[r2SCAN+U and HSE06] magnesium iron niobium oxide (Mg₂FeNbO₆) (R3): elastic modulus c15 = 1.4 GPa
[r²SCAN] Cs₂CdV₂O₆Cl₂ (Cm): elastic modulus c44 = 16.0 GPa, elastic modulus c55 = 12.8 GPa, elastic modulus c66 = 18.4 GPa, elastic modulus c15 = 3.8 GPa, elastic modulus c25 = -2.6 GPa, elastic modulus c35 = 0.5 GPa
[r²SCAN] cadmium zinc sulfide (CdZnS₂) (P4̄m2): elastic modulus c11 = 108 GPa, elastic modulus c12 = 36.4 GPa, elastic modulus c13 = 59.7 GPa, elastic modulus c33 = 92.2 GPa, elastic modulus c44 = 33.4 GPa, elastic modulus c66 = 13.9 GPa
[r2SCAN+rVV10 and r2SCAN] DyAgTe2 (P-421m): elastic modulus c11 = 71.1 GPa, elastic modulus c12 = 34.3 GPa, elastic modulus c13 = 39.5 GPa, elastic modulus c33 = 65.8 GPa, elastic modulus c44 = 28.2 GPa, elastic modulus c66 = 39.7 GPa
[r²SCAN] calcium aluminum oxide (Ca₁₁Al₁₄O₃₂) (C2): elastic modulus c11 = 161 GPa, elastic modulus c12 = 64.7 GPa, elastic modulus c13 = 68.3 GPa, elastic modulus c22 = 173 GPa, elastic modulus c23 = 58.9 GPa, elastic modulus c33 = 165 GPa
[r²SCAN] strontium calcium gallium oxide (SrCaGa₄O₈) (Imm2): elastic modulus c11 = 147 GPa, elastic modulus c12 = 55.0 GPa, elastic modulus c13 = 50.1 GPa, elastic modulus c22 = 171 GPa, elastic modulus c23 = 74.5 GPa, elastic modulus c33 = 161 GPa
[r²SCAN] strontium silver tin sulfide (SrAg₂SnS₄) (I222): elastic modulus c44 = 14.4 GPa, elastic modulus c55 = 16.5 GPa, elastic modulus c66 = 15.2 GPa
[r2SCAN+U and HSE06] Co2FeGeO6 (R3): elastic modulus c11 = 384 GPa, elastic modulus c12 = 161 GPa, elastic modulus c13 = 138 GPa, elastic modulus c33 = 328 GPa, elastic modulus c44 = 81.5 GPa, elastic modulus c14 = 9.8 GPa
[r2SCAN+rVV10 and r2SCAN] BaSnS2 (Pm): elastic modulus c46 = 1.0 GPa
[r²SCAN] K₂ZnP₄O₁₂ (Cc): elastic modulus c44 = 25.0 GPa, elastic modulus c55 = 26.6 GPa, elastic modulus c66 = 22.3 GPa, elastic modulus c15 = -3.9 GPa, elastic modulus c25 = 7.4 GPa, elastic modulus c35 = -4.9 GPa
[r²SCAN] zirconium tungsten nitride (Zr₃WN₆) (Cmc2₁): elastic modulus c11 = 385 GPa, elastic modulus c12 = 94.4 GPa, elastic modulus c13 = 105 GPa, elastic modulus c22 = 290 GPa, elastic modulus c23 = 107 GPa, elastic modulus c33 = 437 GPa
[r²SCAN] BaSrZn2F8 (I-4): elastic modulus c11 = 87.6 GPa, elastic modulus c12 = 56.6 GPa, elastic modulus c13 = 46.4 GPa, elastic modulus c33 = 83.0 GPa, elastic modulus c44 = 18.4 GPa, elastic modulus c66 = 23.1 GPa